First-principles data

## bare Mo(110) relative to amorphous Al2O3 carrying F at 7.2 nm⁻², initial uptake of MoCl5 with no inhibitor, precursor gas at 10 Pa
transition-state theory on optB88-vdW//r2SCAN+rVV10 (no better than guessing on published processes) results
remark: r2SCAN+rVV10 missed its lab check on sticking probabilities; first steps on ideal surfaces, not a film's selectivity; one patch of a glass that a learned potential made; the limits are for a further step that takes 1 s or no time; the slab has a lower form; this approach missed its lab check on selectivity; uptake on Mo(110) may be too high; uptake on fluorinated Al2O3 may be too low
lower bound on log10[r(Mo(110))/r(fluorinated Al2O3)] at 250 °C: 0.0
lower bound on log10[r(Mo(110))/r(fluorinated Al2O3)] at 400 °C: 0.0
lower bound on log10[r(Mo(110))/r(fluorinated Al2O3)] at 550 °C: 0.0
upper limit of log10 of the uptake rate on Mo(110) over that on fluorinated Al2O3 at 250 °C: 9.4
upper limit of log10 of the uptake rate on Mo(110) over that on fluorinated Al2O3 at 400 °C: 11.5
upper limit of log10 of the uptake rate on Mo(110) over that on fluorinated Al2O3 at 550 °C: 12.8